First-principles data

r2SCAN+SOC predicts that monoclinic TlAg₂ICl₂ in #11 has a spin splitting ΔEVB of 0.00 meV, a valence-band spin-splitting strength αv of 0.00 eV Å, a conduction-electron spin splitting of 0.00 meV and a k-linear conduction-band spin-splitting coefficient of 0.00 eV Å. r2SCAN+SOC predicts that triclinic InICl₂ in #2 has a spin splitting ΔEVB of 0.00 meV, a valence-band spin-splitting strength αv of 0.00 eV Å, a conduction-electron spin splitting of 0.00 meV and a k-linear conduction-band spin-splitting coefficient of 0.00 eV Å.